Simulation summary

| Formula | Symmetry | Case | Theory | Remark | Result |
|---|---|---|---|---|---|
| Ba3As2S8 | P-3m1 | (0001) plane strained biaxially by +1.5%, remaining dimensions unchanged | PET-MAD-S 1.6+D3(BJ) (machine-learned potential) | - | strain energy per atom 2.997 meV per atom; ⟨σ_∥⟩ (tension positive) 1.141 GPa |
| Ga7P4Sb3 | R3m | under biaxial strain of +0.75% in the (11-20) plane | PET-OMat-S (machine-learned potential) | - | strain energy per atom 1.036 meV per atom; ⟨σ_∥⟩ (tension positive) 0.901 GPa |
| RuCu3Al3 | R3m | uniaxial strain ∥ [11-20]: -1% | PET-MAD-S 1.6 (machine-learned potential) | - | strain energy per atom 0.524 meV per atom; stress along the uniaxial loading direction (positive for tension) -1.286 GPa |
| Ag12CuIn3 | P4/mmm | uniaxial strain ∥ [110]: +2.4% | PBEsol | doubtful | strain energy per atom 2.858 meV per atom |
| anti-CdI2-type Ti2O | P-3m1 | -2% uniaxial strain along [1-100] | CHGNet 0.3.0 (machine-learned potential) | - | strain energy per atom 1.051 meV per atom; stress along the uniaxial loading direction (positive for tension) -1.558 GPa |
| wurtzite-stannite Cu2HgGeS4 | - | under biaxial strain of +1.5% in the (010) plane | r2SCAN | - | strain energy per atom 3.362 meV per atom; ⟨σ_∥⟩ (tension positive) 1.907 GPa |
| V8Zn | I4/mmm | uniaxially strained by +1% along [100], zero transverse strain | PBEsol | - | strain energy per atom 0.651 meV per atom; stress along the uniaxial loading direction (positive for tension) 2.032 GPa |
| Ga4Al3P3Sb4 | R3m | +0.8% biaxial strain in the (0001) plane | PBEsol | - | strain energy per atom 1.222 meV per atom; ⟨σ_∥⟩ (tension positive) 1.038 GPa |